PBEsol run on SnTi2Ba3O9 (Cmm2), point defect N_O (next to 2 Sn), 5.56% N-doped finished: net μ_spin per cell = 1 Bohr magnetons, maximum atom-resolved spin moment = 0.503 Bohr magnetons
r²SCAN run on Zn2SiO4 (I-42d), neutral Li interstitial, 28-atom cell (remark: doubtful) finished: net μ_spin per cell = 0.176 Bohr magnetons, maximum atom-resolved spin moment = 0.006 Bohr magnetons